Hg on Sn's site in rutile SnO2 [P42/mnm] (charge +1, spin 1/2, about C2h symmetry, nucleus: Sn with 6 O at 2.04 to 2.13 Å, 3.88 Å from the atom with the most spin, mean of 2 alike) was studied in DD-PBE0 on HSE06 geometries (remark: the isotropic part lacks core polarization), where its isotropic ¹¹⁹Sn hyperfine coupling a equals 27.2 MHz and its axial ¹¹⁹Sn hyperfine coupling b (A∥ = a + 2b) equals -0.62 MHz.